[DFT (r2SCAN)] Cs₂GeO₃ (cesium metagermanate) (#63): formation energy per atom = -1.9 eV per atom
[DFT (r2SCAN)] Cs₂RbYF₆ (#2): formation energy per atom = -3.6 eV per atom